| Compound | System | Method | Remark | Isotropic hyperfine coupling A_iso of the ⁷³Ge nucleus [MHz] | Anisotropic ⁷³Ge hyperfine coupling constant b (A∥ = a + 2b) [MHz] |
|---|---|---|---|---|---|
| germanium | C at an interstitial site, at the measured lattice, charge +1, spin 1/2, about C2v symmetry, nucleus: Ge with 4 Ge at 2.43 to 2.45 Å, 5.54 Å from the atom with the most spin, mean of 4 alike | PBEsol on HSE06 geometries | the isotropic part lacks core polarization | -4.24 | -0.63 |
| rutile germania | substitutional Cr impurity at the Ge site, charge -1, spin 3/2, about D2h symmetry, nucleus: Ge with 6 O at 1.84 to 1.92 Å, 2.86 Å from the atom with the most spin, mean of 2 alike | HSE06 | the isotropic part lacks core polarization | -6.56 | -0.17 |